At the PBE0 level, Cd5S2Se3 (Cm) shows a computed widest band gap in the vicinity of the Fermi level of 2.241 eV and a computed HOMO-LUMO gap of 2.241 eV. At the HSE12s level, a (010) slab of orthorhombic Ru2Co2NiAl5 (Amm2) (8.1 Å thick layer) (remark: doubtful) shows a work function φ of 4.58 eV. At the SG4 level, a (11-20) slab of trigonal ZrTiAs2 (P-3m1) (9.2 Å thick layer) (remark: doubtful: it includes the strain energy of another functional's geometry) shows a surface energy per unit area of 1.67 J/m2. At the MACE-MPA-0 (machine-learned potential) level, Cu2Ag7 (P-31m) shows a Hill shear modulus of 27.19 GPa, a Young's modulus E in the Hill approximation of 74.01 GPa, a single-crystal elastic constant C11 of 136.6 GPa, a single-crystal elastic constant C12 of 71.07 GPa, a single-crystal elastic constant C13 of 60.28 GPa and a single-crystal elastic constant C33 of 143.8 GPa. At the r2SCAN level, a (010) slab of orthorhombic MnFe2Co3 (Cmmm) (8.0 Å thick layer) (remark: doubtful: it includes the strain energy of another functional's geometry) shows a surface energy per unit area of 2.29 J/m2. At the HSE06 level, a neutral missing Si atom in monoclinic ZrFe10Si2 (C2/m) (26 atoms/cell) shows a D(E) averaged from about 0.4 eV below to about 0.4 eV above E_F of 0.399 states/eV per atom, a spin polarization around the Fermi energy of -30.53 %, a net μ_spin per cell of 52.44 Bohr magnetons and a largest atomic spin magnetic moment of 3.134 Bohr magnetons. At the PBEsol level, a film, in (110) orientation, of CaMgAuIn (~12 Å thick, indexed on the ordered crystal's axes, outermost In replaced by Zn) shows a work function φ of 3.79 eV. At the PET-OMat-S (machine-learned potential) level, a neutral missing Ta atom (4-fold site) in triclinic Ta2W2S7Te (P1) (24-atom supercell, referenced to the pure elements) (remark: doubtful: it includes the strain energy of another functional's geometry) shows a formation enthalpy of 4.44 eV. According to PBEsol, tetragonal Sc2TiZn3 (P4/mmm) has a D(E) averaged from about 0.2 eV below to about 0.2 eV above E_F of 0.968 states/eV per atom. According to HSE06, As on the S site (site 1 of 2) in monoclinic Pb5S2SeTe2 (C2) (1 of 6 replaced) (remark: doubtful: it includes the strain energy of another functional's geometry) has a substitution energy of 1.58 eV. At the HSE06 level, Te on the Cl site (site 2 of 2) in hexagonal nickelous chloride (P6_3mc) (1 of 16 replaced) (remark: doubtful: it includes the strain energy of another functional's geometry) shows a substitution energy of 2.78 eV. At the r²SCAN+rVV10 level, Bi substituting for In in Ti3InN (Pm-3m) (1 in 8) (remark: doubtful: the cells may be in different spin or electronic states, so their differences needn't come from the stated change) shows a substitution energy of 0.87 eV.